{"compound": "ordered NbPtIn0.75Ga0.25", "space_group": "Pmm2", "method": "r2SCAN+rVV10", "rigidity modulus [GPa]": 60, "modulus of elasticity [GPa]": 162}
{"compound": "Al24ZrGe4TcO48", "space_group": "P2", "method": "r²SCAN", "heat of formation [eV per atom]": -3.0}
{"compound": "TiTcSi", "space_group": "P-62m", "system": "(10-10) surface", "method": "r²SCAN", "E_surf [J m-2]": 2.9}
{"compound": "RaTiN2 (radium titanium nitride)", "space_group": "P4/nmm", "system": "(001) surface plane", "method": "HSE06, as a correction to r2SCAN+rVV10", "E_vac − E_VBM (HSE06) [eV]": 1.46, "electron affinity (EA) from the HSE06 hybrid functional [eV]": -0.03}
{"compound": "K2Pb2O3", "space_group": "I213", "method": "r2SCAN+rVV10", "net magnetic moment μ [μB/atom]": 0.0}
{"compound": "K6Pd3Br4Cl8", "space_group": "Amm2", "method": "r2SCAN+rVV10", "atomic volume [Å^3/atom]": 29}
{"compound": "ordered ZnTe0.125Se0.5S0.375", "space_group": "P3m1", "method": "HSE06", "calculated smallest direct gap [eV]": 1.28, "calculated fundamental gap including spin–orbit effects [eV]": 0.97}
{"compound": "K4BeP2 (potassium beryllium phosphide)", "space_group": "R-3m", "method": "r²SCAN", "crystallographic density Dx [g/cc]": 1.68, "formation energy ΔEcp relative to the most competing phases [meV atom⁻¹]": -64, "energy of cohesion [eV per atom]": 2.52}
{"compound": "Sc5Si3", "space_group": "P63/mcm", "system": "(0001) surface", "method": "r²SCAN", "remark": "on (0001), next to Sc", "dissociative chemisorption energy of CH4 with fragments on neighbouring sites at the r²SCAN level [eV]": -1.38}
{"compound": "calcite CaCO3", "space_group": "R-3c", "method": "r²SCAN", "rigidity modulus [GPa]": 34, "modulus of elasticity [GPa]": 89, "measured": "shear modulus = 30.6 GPa (calcite, isotropic polycrystal average), Young's modulus = 88.3 GPa (polycrystal, 298 K, pressed powder compact, extrapolated to zero porosity, four-point beam flexure)"}
{"compound": "Sr6P3N", "space_group": "R-3", "method": "r2SCAN+rVV10", "calculated band gap [eV]": 1.1}
{"compound": "CsTa8Si2Te8", "space_group": "P422", "method": "r²SCAN", "crystallographic density Dx [g/cc]": 8.18, "formation energy ΔEcp relative to the most competing phases [meV atom⁻¹]": -20, "energy of cohesion [eV per atom]": 5.51, "Fermi-level density of states [per eV per atom]": 0.13}